Crystal & Space group & Case & Theory & Result \\
\hline
BaGe2P2 & P4_2mc, #105 & - & DFT-r2SCAN & formation energy -0.63 eV/atom \\
Sr2Pd2Cd & Immm & - & DFT-r2SCAN & shear modulus 23 GPa; Young's modulus E 60 GPa \\
RbFe2Cl2F5 & I4/mmm, #139 & - & DFT-r2SCAN & maximum atomic magnetic moment μ_max 3.87 μB; volume magnetization μ_0M 0.00 T; E(lowest non-FM order) − E(FM) -115 meV per magnetic atom \\
Li2Fe4S7 & P1 & compare: mixture & RPBE & GGA-RPBE atomic volume 21.74 A^3/atom; energy of formation E_f at the RPBE level -0.520 eV/atom; maximum local magnetic moment (RPBE) 3.16 μB \\
BiTeF & P6_3mc, #186 & - & DD-RSH-CAM with spin-orbit coupling & theoretical bandgap energy 0.89 eV \\
Sc3Ni & P6_322, #182 & - & DFT-PBE & atomic volume 22.7 A^3/atom \\
BaPr2Sc2O7 & P4_2/mnm, #136 & - & DFT-r2SCAN & density 5.95 g/cm3; energy above the convex hull of competing phases -34 meV/atom \\
ScTiFe4Si4 & Pmc2_1, #26 & - & DFT-r2SCAN & magnetic moment 0.00 μ_B/atom \\